Computed values

## LaAuAl [Imm2]
PBEsol results
ρ_calc: 8.83 g/cc
electronic DOS g(EF): 0.63 per eV per atom

## tetragonal Cu3 Ge2 Mn1 [P4mm, no. 99]
r2SCAN+rVV10 results
ρ_calc: 7.83 g/cc
decomposition energy (negative if stable): 50 meV per atom
atomisation energy per atom: 4.01 eV/atom
electronic DOS g(EF): 0.33 per eV per atom

## Ba5Bi2O9(O2) [Amm2]
r²SCAN results
ρ_calc: 6.90 g/cc
decomposition energy (negative if stable): 53 meV per atom
atomisation energy per atom: 4.64 eV/atom

## tetragonal Ir2 Np1 Sn2 [P4/nmm, no. 129]
r²SCAN results
ρ_calc: 13.37 g/cc
decomposition energy (negative if stable): 103 meV per atom
atomisation energy per atom: 5.48 eV/atom
electronic DOS g(EF): 0.53 per eV per atom

## Pr2NiScO6 [P21/c]
r²SCAN results
ρ_calc: 6.50 g/cc

## K2CoO2 [Pnma]
r²SCAN results
ρ_calc: 3.09 g/cc
atomisation energy per atom: 3.76 eV/atom

## monoclinic Mg2 Mn1 O3 [P2/c, no. 13]
r2SCAN+U results
ρ_calc: 4.25 g/cc

## rhombohedral Ca1 F6 K2 Pd1 [R-3, no. 148]
r²SCAN results
ρ_calc: 3.51 g/cc
decomposition energy (negative if stable): 45 meV per atom
atomisation energy per atom: 4.21 eV/atom